crystal, symmetry, case, functional, result
Ir2Zn3Sn5, P21, -, r2SCAN, density 9.47 g/cm³; energy above competing phases 88 meV/atom; cohesive energy 3.62 eV/atom; states at Fermi level 0.14 per eV per atom
Tl2RaGeTe4, P-421c, compare: mixture, PBEsol, volume in PBEsol 34.09 Å³ per atom; formation energy in PBEsol -0.544 eV per atom
LiHfPtGa, F-43m, -, r2SCAN, volume 15.4 Å³ per atom
Ni2MoSe5, P3m1, -, r2SCAN+rVV10, volume 19.0 Å³ per atom